* CoSi2 [No. 123]: OFR2 net magnetic moment 0.10 μB per atom
* ordered FrCl0.25Br0.75 [No. 221]: optB88-vdW (remark: without LO-TO splitting) highest zone-center phonon frequency 81 cm⁻¹
* Zr4V2C3 [P31m]: SCAN volume 14.9 Å³ per atom
* ordered Mg0.25Cd0.25Zn0.5Te0.5S0.5 [No. 3]: r²SCAN mean electron effective mass 0.17 electron masses
* Al2SrBa2As4 [No. 12]: PET-OMAD-S (machine-learned potential) volume 27.4 Å³ per atom
* PbCd2MgSSe3 [No. 6], at the lattice parameters of MgCd2HgSSe3: r²SCAN lowest optical phonon at the zone centre (negative if imaginary) 14.90 cm⁻¹
* AlCuBr4 [No. 82]: HSE mean electron effective mass 0.38 electron masses
* InNbHf2C [No. 123]: PET-OMat-S (machine-learned potential) (remark: without LO-TO splitting) highest zone-center phonon frequency 666 cm⁻¹
* ordered ZnS0.5Se0.5 [No. 115], at a pressure of 3 GPa: LDA lowest optical phonon at the zone centre (negative if imaginary) 59.67 cm⁻¹
* SeS [No. 1], +3% equibiaxial strain in (010), other strain components zero: HSE06+D3 mean distance to the nearest neighbour 2.155 Å, shortest distance from S to its first shell of neighbours 2.039 Å, longest distance from S to its first shell of neighbours 2.221 Å
* GeP2 [No. 205], at a pressure of 8 GPa: GGA-PBEsol volume 16.1 Å³ per atom
* Rb3TeH [Pm-3m], on the lattice of K3TeH: RS-DDH calculated band gap 4.34 eV